First-principles data

CdZn<sub>3</sub>SO<sub>3</sub> in Pm, monoclinic, -0.75% biaxial strain in the (001) plane by HSE06@PBE → calculated bandgap energy 1.46 eV
Sn<sub>3</sub>BrI<sub>5</sub> in P3m1, trigonal by rVV10 → hole effective mass (harmonic mean over directions) 0.795 m_e, G<sub>VRH</sub> 7.27 GPa, E<sub>VRH</sub> 19.12 GPa, second-order elastic constant C<sub>11</sub> 28.40 GPa, second-order elastic constant C<sub>12</sub> 12.66 GPa